First-principles data

We ran WC on a (001)-oriented surface of orthorhombic Ni3 Rh2 (No. 71) (6.4 Å slab) and found that its E_vac − EF is 4.39 eV. When a substitutional Mo impurity at the vanadium site (6-fold site) in hexagonal Nb1 V2 (No. 194) (with 12.5% molybdenum) is calculated with DFT-r2SCAN, the mean density of states in a window of roughly ±0.4 eV centred on EF is 0.802 states/eV per atom.